Computed values

| Formula | Symmetry | Case | Functional | Result |
|---|---|---|---|---|
| InZn$_{3}$AgS$_{5}$ | P1 | 2 GPa | DSH | theoretical bandgap energy 3.1 eV |
| Ru2NiAl3 | P-3m1 | at 7.5 GPa | mBEEF | density of states within about 0.2 eV of the Fermi energy 0.209 states/eV per atom |